Calculated properties

r²SCAN+U predicts that tungsten(IV) oxide (P2<sub>1</sub>2<sub>1</sub>2<sub>1</sub>) (temperature: 300, grain: 50) has a directionally averaged isotopically pure lattice thermal conductivity κ<sub>lat</sub> at 300 K from the Boltzmann transport equation with r²SCAN+U of 20.80 W/mK, a Γ<sub>4ph</sub>/Γ<sub>total</sub> of heat-carrying phonons at 300 K (r2SCAN+U, BTE) of 1.2 % and a r2SCAN+U BTE phonon MFP at 50% thermal conductivity accumulation at 300 K of 157.0 nm.
r²SCAN+U predicts that MgNiTiO(PO<sub>4</sub>)<sub>2</sub> (Pnma) (remark: without scattering by spins) has a directionally averaged isotopically pure lattice thermal conductivity κ<sub>lat</sub> at 300 K from the Boltzmann transport equation with r²SCAN+U of 2.11 W/mK.
r²SCAN+U predicts that CaNi2(VO)2(PO4)4 (Pmc21) (remark: without scattering by spins) has a directionally averaged isotopically pure lattice thermal conductivity κ<sub>lat</sub> at 300 K from the Boltzmann transport equation with r²SCAN+U of 1.96 W/mK.